DFT results

Compound & Case & Theory & Remark & Atoms-in-molecules (AIM) charge on O in the ground state [e] \\
\hline
hydroxylated m-HfO$_2$($\bar{1}$11) with terminal and bridging OH coverages of 2.3 and 2.3 nm⁻² & surface O atom (bonded to H and Hf, and to Fe of the adsorbate; accepting an H bond from O; 0.1 Å above the adsorbate-free surface's top heavy atom) beside the adsorbed product of the step Fe(CO)5 → Fe(CO)4* + CO, θ = 0.76 nm⁻² & r2SCAN on r2SCAN+rVV10 geometries & the product may have lower forms & -1.25 \\